Calculated properties

CsTaO2F2 [P-62m]
functional: r²SCAN+rVV10
density: 6.06 g/cm³
cohesive energy: 6.07 eV/atom

LiAl2Br6Cl [P21]
functional: r²SCAN+rVV10
magnetic moment: 0.00 μB/atom

Li₂Fe₂(SO₄)₂F₃ [No. 1]
functional: r²SCAN+U
volume: 11.9 Å³/atom

GdNi₂S [No. 62]
functional: r2SCAN
magnetic moment: 1.90 μB/atom